Calculated properties

MgLa4Co in F-43m, Ir_Co center, substitution level 1/4 by PBEsol -> density of electronic states g(E) within roughly 0.4 eV on either side of the Fermi level 1.113 states/eV per atom
Ta8Co in I4/mmm by EAM (force field) -> min. optical phonon freq. at Γ (imag. as negative) 52.24 cm-1
PbPdO2 in Imma, neutral Pb_Pd center, 32-atom simulation cell by r2SCAN -> mean outward relaxation of the nearest neighbours around the defect 0.340 Å, largest displacement of a host atom 0.380 Å
Pd5Se (100) surface in C2/m, film thickness 3.8 Å by r2SCAN+SOC -> electron work function 4.68 eV
YFe2Ga2C in P4/mmm, Lu_Y center, substitution level 1/4 by PBEsol -> substitution energy E_sub 0.24 eV
InAlPSb (11-20) surface in R3m, film thickness 8.4 Å by r2SCAN+rVV10 -> calculated direct band gap 1.452 eV
La2Pd4InGe3 in P-4m2, neutral V_Ge center (4-fold site), 30-site supercell, all Δμ = 0 relative to the elemental phases by r2SCAN -> E_f 1.80 eV
rutile GeO2 (100) surface in P42/mnm, film thickness 11.1 Å by rSCAN -> ionization potential 8.86 eV
Sn5Te7 in P-3m1 by r2SCAN -> density of electronic states g(E) within roughly 0.4 eV on either side of the Fermi level 0.475 states/eV per atom
TiPdZn2 in F-43m, Ag_Pd center, substitution level 1/8 by r2SCAN -> lattice parameter a 6.154 Å, mean distance between the dopant and its 8 nearest neighbours 2.692 Å, relative change in volume per atom 0.602 %
K8Sc4In4PO15 in Cm by r2SCAN+rVV10 -> largest local spin magnetic moment μ_spin 0.491 μB
SrZrPd2 (110) surface in P4/mmm, film thickness 7.2 Å by r2SCAN+SOC -> electron work function 2.96 eV
ReAl12 in Im-3, In_Al center, 4.17% In substitution by r2SCAN -> density of electronic states g(E) within roughly 0.4 eV on either side of the Fermi level 0.253 states/eV per atom
In5Sn3 in P4/mmm, neutral In vacancy (site 2 of 3), 32-atom cell, Sn-rich by r2SCAN -> E_f 0.34 eV
Sn4Bi2P in R-3m, neutral Sn_i center, 28-atom simulation cell by r2SCAN -> density of electronic states g(E) within roughly 0.4 eV on either side of the Fermi level 0.370 states/eV per atom
anti-CdCl2-type Y2C (10-11) surface, film thickness 6.1 Å by WC -> calculated VBM–CBM gap 0.00 eV [experiment: bulk Y2C (R-3m): band gap 0 eV (metallic, no gap)]
Zr2TiS6 in P-3m1, neutral Zr_Ti center, 36-atom simulation cell by DD-r2SCANH -> calculated largest E_g near the Fermi energy 1.151 eV, calculated gap between the highest occupied and lowest unoccupied levels 1.151 eV
Ca4AuBi3 in P4/mmm, Ag substituting for Au, 1 in 4 by optB88-vdW (remark: doubtful) -> density of electronic states g(E) within roughly 0.4 eV on either side of the Fermi level 0.343 states/eV per atom
BaMgCu2 (11-20) surface in R-3m, film thickness 6.8 Å by PBEsol -> E_surf 0.77 J m⁻²
LaPdSi in P63/mmc by PBEsol -> formation energy -0.92 eV per atom
MgCdZnTe3 in Cm by r2SCAN -> cell volume per atom 32.4 A^3/atom
Cu7Al3 (100) surface in C2/m, film thickness 6.4 Å by r2SCAN (remark: doubtful) -> density of electronic states g(E) within roughly 0.2 eV on either side of the Fermi level 0.420 states/eV per atom
Ga3AlAs2Sb2 in P1, Sn_Ga center (site 2 of 3), substitution level 1/12 by LDA (remark: doubtful: it includes the strain energy of another functional's geometry) -> substitution energy E_sub 1.02 eV
Li2Tl in Cmcm, Cd substituting for Tl, 1 in 12 by MS-PBEl -> density of electronic states g(E) within roughly 0.4 eV on either side of the Fermi level 0.289 states/eV per atom